Calculated properties

rock salt-type MgO(001)–Sb(0001) interface | r2SCAN+rVV10 with HSE06 band edges | φBn 4.48 eV
Ta/CdS(000-1) metal-semiconductor junction | r2SCAN with HSE06 band edges (remark: this method failed a lab check: a barrier's change between two contacts on one III–V crystal; this method failed a lab check: a barrier's change between two nitrides or other such compounds on Si or Ge) | φBn 0.0330 eV | φBp 2.13 eV
1L GaTe/RuO₂(110) | r2SCAN+rVV10 with HSE06 band edges (remark: this method failed a lab check: a barrier's change between two contacts, against spectra) | φBn 1.40 eV | φBp 0.723 eV
Tm on BeTe(110) | r2SCAN with HSE06 band edges (remark: this method failed a lab check: a barrier's change between two contacts on one III–V crystal; this method failed a lab check: a barrier's change between two nitrides or other such compounds on Si or Ge; 4f levels left out) | φBn 0.938 eV | φBp 1.47 eV